monoclinic Zn$_{2}$As$_{3}$Br [C2/c] by DFT-LDA -> aggregate shear-wave velocity V$_{S}$ 2.285 km s⁻¹, Debye characteristic temperature from elastic data 274.0 K